- surface reaction CCHCH(C)O_ads → CCHCHC_ads + O_ads on single-crystal Ir(211): RPBE//rev-vdW-DF2 activation barrier from the adsorbed reactant 0.43 eV
- reaction RuCp(CO)2* → RuCp(CO)* + CO* on Ru(10-11): optB88-vdW//rev-vdW-DF2 (remark: the same calculation in rev-vdW-DF2 missed its lab check) activation barrier from the adsorbed reactant 0.16 eV
- surface reaction MoO2_ads → MoO_ads + O_ads on single-crystal Mo(110): optB88-vdW//rev-vdW-DF2 (remark: the same calculation in rev-vdW-DF2 missed its lab check; the saddle has no imaginary mode on a rigid slab; an earlier saddle may be higher) activation barrier from the adsorbed reactant 0.15 eV
- reaction SiI3CH3* → CH3* + SiI3* on Si-terminated PtSi(011) (axes b < a < c): rev-vdW-DF2 (remark: this method missed its lab check; only an estimate, as no saddle converged; further bonds break past the saddle) activation barrier from the adsorbed reactant 1.44 eV, energy of the transition state relative to the gas-phase reactant 0.75 eV